Calculated properties

According to HSE06 hybrid DFT, oxygen interstitial migration in CuAu-I ordered In$_{0.5}$Ga$_{0.5}$As (an ordered alloy, path: the lowest for long-range travel within one plane, charge 0) (remark: a rival form or path lies close; not checked against measurements) has a migration volume ΔV$_m$ = ∂E$_m$/∂P of 0.6 Å^3, a ∂E$_m$/∂ε$_{biax}$ in the (001) plane, tensile strain positive of -39 meV/% and a slope of the migration barrier with tensile strain under uniaxial stress along [100] of the tetragonal cell of -19 meV/%.
At the r2SCAN-D4//ωB97X-D3(BJ) level, the gas-phase dissociative electron attachment e⁻ + SiMe(OMe)3 → Si(OMe)3 + CH3⁻ (remark: not checked against measurements) shows an E$_{th}$ (thermochemical, 0 K) of 3.93 eV.
According to r2SCAN+rVV10, polar Pca2₁ orthorhombic Hf$_{0.5}$Zr$_{0.5}$O$_2$ ((001) thin film under -2% biaxial strain, one quasirandom Hf$_{16}$Zr$_{16}$O$_{64}$ supercell) has a mean q$_B$(Hf) of 2.73 e, a mean q$_B$(Zr) of 2.69 e and a mean q$_B$(O) of -1.35 e.
According to HSE06 on r2SCAN geometries, R3m-phase InGaZnO$_4$ doped on the O site at Se/(Se + O) = 6.25 at.% (3.1×10²¹ Se atoms/cm³) (crystal with Ga and Zn in separate layers, periodic array of neutral dopants, site beside 1 Ga and 3 Zn, at the undoped r2SCAN lattice, site symmetry 3m, no spin-orbit coupling) (remark: not checked against measurements; another form is close in energy, and other methods may prefer it) has a doped-to-undoped conduction band velocity ratio at the filling level for one electron per dopant, corrected for supercell band folding of 0.99, a fraction of spectral weight remaining in the unfolded conduction band at the one-electron-per-dopant filling level of 86 %, a Se character of the conduction band at the Fermi level corresponding to one electron per dopant of 2.6 % and a replaced-atom character of the undoped conduction band at the energy corresponding to a filling of one electron per dopant of 2.5 %.
According to LAK on r2SCAN geometries, an O atom (bonded to 1 In and 3 Zn; 3.14 Å from the defect) at an O vacancy (charge 0; the missing O was bonded to 2 In and 2 Zn; nearest metals In at 1.5 Å, Zn at 1.9 Å, In at 2.6 Å, Zn at 3.0 Å and Zn at 3.0 Å) in a-In-Zn-O (cation ratio In:Zn = 1:2) (remark: such values missed their lab check; a learned potential made the glass) has a C_Q (e²qQ/h) of ¹⁷O of -1.98 MHz.
At the transition-state theory on r2SCAN+rVV10 level, the reaction C11H19O2* + H* → Hthd at a full inhibitor layer of 2,2,6,6-tetramethyl-3,5-heptanedione (enol) (bound by Hthd + NH2* → C11H19O2* + NH3; 1.7 per nm²) on a-Si$_3$N$_4$ surface bearing 4.3 NH$_2$ groups and 4.3 NH groups per nm² (simulation cell cross-section 1.16 nm²) (remark: this method missed its lab check on layers' densities and losses; its edge-sharing tetrahedra may be unusually reactive; no saddle was found; one patch of a glass that a learned potential made; the slab has a lower form) shows a log10 of the net turnover frequency in s⁻¹ at 150 °C, neglecting competing reactions of -26.9, a log10 of the net turnover frequency in s⁻¹ at 250 °C, neglecting competing reactions of -18.2, a log10 of the net turnover frequency in s⁻¹ at 350 °C, neglecting competing reactions of -12.3 and a log10 of the net turnover frequency in s⁻¹ at 450 °C, neglecting competing reactions of -8.0.
According to HSE06 hybrid DFT, the $\mathrm{As_{Si}}$-$\mathrm{F_{i}}$ associate in diamond cubic silicon (charge +1, spin 1/2, about Cs symmetry, nucleus: Si with 3 Si at 2.34 to 2.35 Å and 1 As at 2.39 Å, 3.44 Å from the atom with the most spin) (remark: this charge is never the stable one; probably depends on the cell's size) has a local spin population from Voronoi analysis of 0.022 electrons, a s-projected spin magnetization within the atom's PAW sphere of 0.002 electrons, an atomic p spin population ρ$_p$ (PAW sphere) of -0.001 electrons and a d-orbital spin population in the atom's PAW sphere of 0.002 electrons.
According to harmonic transition-state theory on r2SCAN+rVV10//rev-vdW-DF2, Ir(CH$_2$CCH$_2$)_ads → Ir_ads + CH$_2$CCH$_2$_ads on iridium (111) (remark: the same calculation in rev-vdW-DF2 missed its lab check on barriers) has a log10 of the rate constant of the forward reaction in s⁻¹ at 200 °C of 6.2, a log10 of the rate constant of the forward reaction in s⁻¹ at 300 °C of 7.4, a log10 of the rate constant of the forward reaction in s⁻¹ at 400 °C of 8.2 and a log10 of the reverse rate coefficient in s⁻¹ per surface site at 300 °C, for unit coverages of the reacting species of 8.5.
According to optB88-vdW//rev-vdW-DF2, SiH$_2$CH$_3$_ads → SiHCH$_3$_ads + H_ads on silicon-terminated tetragonal WSi$_2$(112) (remark: not checked against measurements) has a surface reaction energy ΔE, each adsorbate in its own cell of -0.32 eV.
According to ωB97M-V//ωB97X-D3(BJ), gaseous SeMe(SH) (name: methyl(sulfanyl)selenium) has a contribution of selenium 4p atomic orbitals to the molecular orbital holding the excess electron in the relaxed anion of 53 %, a contribution of sulfur 3p atomic orbitals to the molecular orbital holding the excess electron in the relaxed anion of 41 % and a √⟨r²⟩ of the excess-electron orbital at the anion's equilibrium structure of 2.2 angstrom.
According to harmonic transition-state theory on optB88-vdW//rev-vdW-DF2, H$_2$* → 2 H* on the Si-terminated (112) surface of tetragonal MoSi$_2$ with 9.7 preadsorbed H atoms per nm² (cell cross-section 1.24 nm^2) (remark: the same calculation in rev-vdW-DF2 missed its lab check on clean surfaces' barriers; the barrier may be too high, as the path starts above the reactants' lowest state; the surface itself rearranges; the layer rearranges into a higher form than its reference, and a lower one may exist; DFT didn't follow the whole path) has a log10 of the rate constant of the forward reaction in s⁻¹ at 200 °C of -4.1, a log10 of the rate constant of the forward reaction in s⁻¹ at 300 °C of -1.6, a log10 of the rate constant of the forward reaction in s⁻¹ at 400 °C of 0.1 and a log10 of the probability of reaction per impinging gas molecule at 300 °C, provided the layer does not block it of -12.8.
At the r2SCAN+rVV10 level, bis(ethylcyclopentadienyl)ruthenium adsorbed on a full inhibitor layer of bis(dimethylamino)dimethylsilane (bound by SiMe2(NMe2)2 + H* → SiC4H12N* + C2H7N; 2.0 per nm²) on amorphous TiO$_2$ surface bearing 4.1 OH groups per nm² (simulation cell cross-section 1.46 nm²) (remark: not checked against measurements; one patch of a glass that a learned potential made) shows a non-dissociative adsorption energy (negative if bound) of -0.82 eV.
At the RPBE ΔSCF on r2SCAN+rVV10 geometries level, a surface Cu atom (bonded to 9 Cu, and to S of the adsorbate; 0.1 Å above the adsorbate-free surface's top heavy atom; one of 4 alike) beside reacted Me2S2 (split into 2 × CH3S (on Cu)) on bare Cu(111) (coverage 1.14 per nm²) (remark: its lab check passed, but had no case like this; other products may be lower) shows an E$_B$(Cu 2p3/2) (E$_F$ = 0, calibrated to one experimental line) of 932.78 eV and a ΔBE(Cu 2p3/2) vs. the substrate peak of -0.03 eV.
At the ωB97X-D3(BJ) level, gaseous Y(OMe)3⁺ (doublet, cation of: trimethoxoyttrium) shows a zero-point vibrational energy of 3.299 eV.
At the transition-state theory on rev-vdW-DF2//r2SCAN+rVV10 level, the reaction HfCl4 → HfCl3* + Cl* at a full inhibitor layer of 1,2-ethanedithiol (bound by ethanedithiol → C2H4* + 2 S* + H2; 2.0 per nm²) on clean tungsten (110) surface (supercell area 1.48 nm², p$_{gas}$ = 10 Pa) (remark: not checked against measurements; an unconfirmed saddle; the inhibitors move aside, over an unknown barrier; the product can fall back, so it assumes a further step that takes 1 s; with estimated vibrations) shows a log10 of the net turnover frequency in s⁻¹ at 150 °C, neglecting competing reactions of -4.4, a log10 of the net turnover frequency in s⁻¹ at 250 °C, neglecting competing reactions of -6.3 and a log10 of the net turnover frequency in s⁻¹ at 350 °C, neglecting competing reactions of -7.5.
According to HSE06 ΔSCF on r2SCAN+rVV10 geometries, an O atom (bonded to Mo) of intact adsorbed MoOCl4 on amorphous HfO$_2$ bearing 6.7 OH groups per square nanometer (adsorbed at an areal density of 0.84/nm²) (remark: not checked against measurements; one small patch, and a learned potential made the glass; at best metastable, as a reacted form is lower; a bond of the surface opens; less sure, as electrons probably drifted into a level that the hole pulls down) has an O 1s XPS chemical shift referenced to the O atom bonded to Mo in the free MoOCl$_4$ molecule of -2.77 eV.